According to HSE06 on r²SCAN+rVV10 geometries, tin-doped γ-InSe, R3m, with Sn substituting for 6.25% of the In atoms (1.1×10²¹ /cm³) (bulk layered host, neutral dopants in periodic supercell geometry at the site neighboring 3 Se and 1 In (top half of the layer in z), lattice held at undoped r2SCAN+rVV10 values, site sym. 3m, w/o SOC) (remark: not checked against measurements) has a computed undoped band-gap energy Eg0 of 1.119 eV.
According to TASK on r²SCAN geometries, O-substituted AlAs (F-43m, As-site dopant fraction 6.25%, dopant concentration 1.4×10²¹ cm⁻³) (without spin-orbit coupling, r2SCAN cell size and shape kept as before doping, periodically spaced neutral dopants, local point group 3m) (remark: not checked against measurements) has a computed undoped band-gap energy Eg0 of 2.451 eV.